DFT results

[r²SCAN] InN6ScY4 (space group Pm, no. 6): ΔEf = -1.63 eV per atom
[r²SCAN] ordered Mg0.5Hg0.5S (space group P3m1, no. 156): ΔEf = -0.91 eV per atom